Calculated properties

The point defect Si(Sb) (8-fold site) in monoclinic RbSb (#14) (1 in 16) was studied in LDA, where its total spin magnetic moment of the cell equals 0.984 μ_B and its maximum atom-resolved spin moment equals 0.470 μ_B. The point defect V(Rb) (q = 0) in monoclinic RbKAuSb (#11) (32-atom cell) was studied in GGA-PBEsol (remark: doubtful: the moment doesn't fit the electron count, so bands are partly filled on this k-mesh), where its total spin magnetic moment of the cell equals 0.776 μ_B and its maximum atom-resolved spin moment equals 0.058 μ_B. The point defect Ag(Mn) in hexagonal Mn₃Al₉Si (#194) (1 in 6) was studied in AM05 (remark: doubtful), where its total spin magnetic moment of the cell equals 4.018 μ_B. The point defect As(S) (next to 4 Cd) in tetragonal ordered Cd₀.₈Zn₀.₂S (#82) (1 in 15) was studied in LAK, where its total spin magnetic moment of the cell equals 1 μ_B and its maximum atom-resolved spin moment equals 0.301 μ_B. As substituting for Se (site 3 of 3) in Si2SSe3 (Cm) (1 in 18) was studied in r²SCAN+rVV10, where its total spin magnetic moment of the cell equals 1 μ_B and its maximum atom-resolved spin moment equals 0.379 μ_B. A neutral O vacancy (site 4 of 4) in NaNpCO5 (Pmn21) (32-atom cell) was studied in GGA-PBEsol, where its total spin magnetic moment of the cell equals 8 μ_B and its maximum atom-resolved spin moment equals 1.524 μ_B. Within GGA-PBEsol, the point defect Na(Si) in cubic Ni₃Si (#221) (1 in 8) (remark: doubtful) is found to have a total spin magnetic moment of the cell of 0.679 μ_B. Within r²SCAN+D3(BJ), the point defect Sb(Se) in tetragonal BeSe (#129) (1 in 16) is found to have a total spin magnetic moment of the cell of 1 μ_B and a maximum atom-resolved spin moment of 0.200 μ_B. Within BEEF-vdW, the point defect Mg(Pb) in beta-PbO₂ (#136) (25% Mg) is found to have a total spin magnetic moment of the cell of 2 μ_B and a maximum atom-resolved spin moment of 0.302 μ_B. Within optPBE-vdW, the point defect Au(Y) (site 1 of 2) in cubic Y₂O₃ (1 in 16) is found to have a total spin magnetic moment of the cell of 1.998 μ_B and a maximum atom-resolved spin moment of 0.822 μ_B. Se substituting for N (site 2 of 2) in orthorhombic MgSiN2 (Pna21) (12.5% Se) was studied in GGA-PBEsol, where its total spin magnetic moment of the cell equals 0.980 μ_B and its maximum atom-resolved spin moment equals 0.073 μ_B. Within r²SCAN, Ta substituting for Mg in post-perovskite MgGeO3 (Cmcm) (1 in 6) is found to have a total spin magnetic moment of the cell of 0.999 μ_B and a maximum atom-resolved spin moment of 0.275 μ_B. Within GGA-PBEsol, the point defect Sb(Te) (next to 4 Zn) in trigonal HgZn₂S₂Te (#156) (1 in 8) (remark: doubtful) is found to have a total spin magnetic moment of the cell of 0.333 μ_B and a maximum atom-resolved spin moment of 0.070 μ_B. Within TPSS, the point defect As(O) in tetragonal MgSeO₄ (#82) (1 in 16) is found to have a total spin magnetic moment of the cell of 1 μ_B and a maximum atom-resolved spin moment of 0.406 μ_B. Within MS0, a neutral Al vacancy (4-fold site) in MgZnAl4O8 (R3m) (56-atom cell) is found to have a total spin magnetic moment of the cell of 3 μ_B and a maximum atom-resolved spin moment of 0.286 μ_B. Within GGA-PBEsol, the point defect Zn(In) (next to 3 P and 1 Sb) in trigonal In₂Al₄P₃Sb₃ (#156) (1 in 8) (remark: doubtful: the moment doesn't fit the electron count, so bands are partly filled on this k-mesh) is found to have a total spin magnetic moment of the cell of 0.555 μ_B and a maximum atom-resolved spin moment of 0.067 μ_B.